r2SCAN with a full core hole gives an O atom (neighbours Zn at 2.00 Å (which has 4 O), Zn at 2.03 Å (5 O), In at 2.13 Å (5 O), In at 2.19 Å (5 O)) in amorphous InZnO_x (In/Zn = 1/2) (melt-quench model no. 3, without defects, 1 eV smearing, energy calibration from the experimental ZnO peak position) (remark: such values missed their lab check; a learned potential made the glass) a photon energy at which the O K-edge absorption cross section first reaches 0.25 Mb of 531.57 eV, a centroid energy of the O K-edge absorption spectrum between 528 and 548 eV of 538.67 eV, an oxygen K-edge absorption peak energy (1st of 3 peaks) of 533.4 eV, a position of the 2nd of 3 oxygen K-edge absorption peaks of 539.0 eV and a photon energy at the 3rd of 3 O K-edge absorption maxima of 546.2 eV.